Calculated properties

[r2SCAN] TiTaRu2 (110) surface (P4/mmm), 4.3 Å thick (remark: doubtful: it includes the strain energy of another functional's geometry): surface energy σ = 2.35 J/m2
[PBEsol] TiSnO4 (100) surface (I-4m2), 5.8 Å thick: E_vac − E_CBM = 4.29 eV
[PBE0@PBE] wurtzite tin carbide (11-20) surface, 3.5 Å film with H-terminated surfaces: calculated bandgap = 5.37 eV
[LDA] TaNbC2 (11-20) surface (R-3m), 9.4 Å thick: mean distance to the closest neighbouring atom = 2.142 angstrom, film thickness t from the outermost nuclear positions = 7.824 angstrom, minimum atomic pair distance r_min = 2.061 angstrom
[r2SCAN] HgZnTe2 (R3m), aluminum substituting for zinc (Al_Zn), sublattice concentration 1/7: calculated largest eigenvalue gap in the neighborhood of the Fermi level = 0.285 eV, calculated highest occupied to lowest unoccupied eigenvalue gap = 0.000 eV
[PET-MAD-S 1.6+D3(BJ) (machine-learned potential)] Cu2H2OS (Pm), As substituting for S, under +0.8% of biaxial strain in the (001) plane (on the ordered crystal's own axes), 1 in 4 (remark: doubtful: it relaxed to a cell whose proportions differ from the given one's by over 8%): substitutional energy = 1.04 eV
[PBE] AlCu (C2/m): cell length a = 8.809 angstrom, b = 2.962 angstrom, cell parameter along the c axis = 4.336 angstrom, ρ = 5.460 g/cc, mean distance to the closest neighbouring atom = 2.570 angstrom, lattice angle β of the conventional cell = 103.2 deg; vs measured: AlCu (η, C2/m): density 5.31 g/cm³
[HSE06@PBE] Na3Li3Sb2 (11-20) surface (P3m1), 7.6 Å thick: calculated bandgap = 1.23 eV
[PBE] Ru2Ir (C2/m), (001) surface, 18.7 Å film: mean distance to the closest neighbouring atom = 2.630 angstrom, film thickness t from the outermost nuclear positions = 16.80 angstrom, minimum atomic pair distance r_min = 2.596 angstrom
[PET-OMat-S (machine-learned potential)] Ga3PAsSb (P3m1): lowest q = 0 optical phonon frequency ν_opt (minus sign if imaginary) = 45.04 1/cm
[PBEsol] Ca2Cu6P5 (I4/mmm), tellurium substituting for phosphorus (Te_P) (site 1 of 3), 20% Te substitution: density of states within about 0.4 eV of the Fermi energy = 0.292 states/eV per atom
[PBE] ZnSiO3 (zinc metasilicate) (C2/m), (100) facet, 11.8 Å thick: E_vac − E_CBM = 4.96 eV
[PBEsol] AgBiO2 (010) surface (C2/m), 5.3 Å thick: mean distance to the closest neighbouring atom = 2.058 angstrom, film thickness t from the outermost nuclear positions = 3.459 angstrom, minimum atomic pair distance r_min = 2.011 angstrom
[PBE] SnGeO4 (010) surface (P21/c), 9.4 Å thick: E_vac − E_CBM = 6.48 eV
[revPBE] SiC (silicon carbide) (P63/mmc), (11-20) facet, 5.7 Å thick (remark: doubtful: it includes the strain energy of another functional's geometry): surface energy σ = 1.49 J/m2; vs measured: SiC (hexagonal, P63mc): mean surface energy 3 J/m²
[PBE] WGeSi (100) surface (I4mm), 9.8 Å thick: work function = 4.82 eV